Calculated properties

Ga5Rh6Ta in #65 by r2SCAN meta-GGA => plasma frequency 4.06 eV, rms Fermi velocity 5.43 ×10⁵ m/s, resistivity times mean free path 17.0 ×10⁻¹⁶ Ω m², lowest plasma frequency 2.18 eV, highest plasma frequency 5.86 eV, resistivity times mean free path along best axis 8.55 ×10⁻¹⁶ Ω m²
CrPd9Al2 in P4/mmm by r2SCAN meta-GGA => volume 14.6 Å³/atom
C32H22Cl2N2O4Pd in #2 by r²SCAN+rVV10 => mean Bader basin volume (N) 11.3 Å³, mean Bader basin volume (H) 5.9 Å³, mean Bader basin volume (Pd) 16.2 Å³, mean Bader basin volume (C) 10.2 Å³, mean Bader basin volume (O) 16.6 Å³, mean Bader basin volume (Cl) 31.8 Å³
RhZn in Pm-3m by r2SCAN meta-GGA => nearest neighbours (Rh–Zn) 2.59 Å